pristine iridium (111) substrate, surface Ir atom (bonded to 9 Ir, and to O of the adsorbate; 0.1 Å above the adsorbate-free surface's top heavy atom) beside intact adsorbed EtCOOH, 0.98 nm⁻² coverage
functional: r²SCAN ΔSCF on r²SCAN+rVV10 geometries
remark: its lab check passed, but had no case like this
iridium 4f7/2 electron binding energy below the Fermi level after calibration against a single experimental peak: 60.72 eV
Ir 4f7/2 chemical shift referenced to the substrate's own Ir 4f7/2 line: -0.09 eV
initial-state contribution to the Ir 4f7/2 core-level shift relative to the substrate peak: -0.08 eV
final-state (screening) contribution to the Ir 4f7/2 binding energy shift from the substrate line: -0.01 eV